- Ba2Sr2Au2O in I4/mmm: MACE-MPA-0 (machine-learned potential) (remark: doubtful: the cell and its end members may not have kept one structure) energy of mixing from Ba4Au2O and Sr4Au2O in the I4/mmm structure 72.89 meV/atom